DFT results

[DD-RSH-CAM] B1 MgO, Gd-for-Mg substitution: nearest-neighbour Gd–O distance, charge state +1 = 2.22 angstrom, gadolinium displacement from the lattice site in the +1 charge state = 0.00 angstrom, nearest-neighbour Gd–O distance, charge state 0 = 2.24 angstrom, gadolinium displacement from the lattice site in the 0 charge state = 0.01 angstrom
[r2SCAN] β-Ga2O3 in C2/m, Gd-for-Ga substitution, Wyckoff letter i, multiplicity 4, bonded to 6 O, mean bond length 2.00 Å (remark: this charge state isn't settled): nearest-neighbour Gd–O distance, charge state +1 = 2.16 angstrom, gadolinium displacement from the lattice site in the +1 charge state = 0.28 angstrom
[HSE06] orthorhombic PbZrO3 in Pbam, Gd-for-Zr substitution (remark: this charge state isn't settled): nearest-neighbour Gd–O distance, charge state +1 = 2.21 angstrom, gadolinium displacement from the lattice site in the +1 charge state = 0.07 angstrom, nearest-neighbour Gd–O distance, charge state -1 = 2.20 angstrom, gadolinium displacement from the lattice site in the -1 charge state = 0.04 angstrom
[DD-RSH-CAM] α-Al2O3 in R-3c, Gd on Al's site: nearest-neighbour Gd–O distance, charge state -2 = 2.13 angstrom, gadolinium displacement from the lattice site in the -2 charge state = 0.27 angstrom
[r2SCAN+rVV10] alpha-SnO, Gd-for-Sn substitution: nearest-neighbour Gd–O distance, charge state +1 = 2.24 angstrom, gadolinium displacement from the lattice site in the +1 charge state = 0.01 angstrom
[r2SCAN] bixbyite In2O3 in Ia-3, Gd on In's site, on the 24d site with 6 O neighbours at a mean 2.19 Å (remark: this charge state isn't settled): nearest-neighbour Gd–O distance, charge state +2 = 2.23 angstrom, gadolinium displacement from the lattice site in the +2 charge state = 0.20 angstrom, nearest-neighbour Gd–O distance, charge state +1 = 2.17 angstrom, gadolinium displacement from the lattice site in the +1 charge state = 0.03 angstrom